Ag<sub>2</sub>CuF<sub>4</sub>(201) surface (Cmmm, no. 65), terminated by F over Ag<sub>2</sub>CuF<sub>2</sub>; r²SCAN; outward displacement of the outermost F atoms relative to the slab centre -0.14 Å
MoSi2-type Zr<sub>2</sub>Pd(101) surface, terminated by half a plane of Pd over Zr; r²SCAN; outward displacement of the outermost Pd atoms relative to the slab centre -0.29 Å
Sn5TeSe4 (C2/m), (101) surface, ending in Sn5TeSe4 over Sn5TeSe4; r2SCAN+rVV10; outward displacement of the outermost Se atoms relative to the slab centre -0.22 Å; outward displacement of the outermost Te atoms relative to the slab centre -0.05 Å
Li<sub>3</sub>HoSb<sub>2</sub>(01-11) surface (P-3m1, no. 164), terminated by half a plane of Li over Li and Sb; r²SCAN; outward displacement of the outermost Li atoms relative to the slab centre -0.46 Å
Hf<sub>2</sub>N<sub>2</sub>S(10-10) surface (P-3m1, no. 164), terminated by half a plane of S over HfN; r²SCAN; outward displacement of the outermost S atoms relative to the slab centre 0.46 Å
Ca<sub>4</sub>MgAu(100) surface (F-43m, no. 216), terminated by half a plane of Ca over Ca; r²SCAN; outward displacement of the outermost Ca atoms relative to the slab centre -0.33 Å
SrAs<sub>2</sub>O<sub>4</sub>(100) surface (C2, no. 5), terminated by 2 As over 2 O; r2SCAN+rVV10; outward displacement of the outermost As atoms relative to the slab centre 0.01 Å
bcc barium(110) surface, terminated by Ba over Ba; r²SCAN; outward displacement of the outermost Ba atoms relative to the slab centre -0.09 Å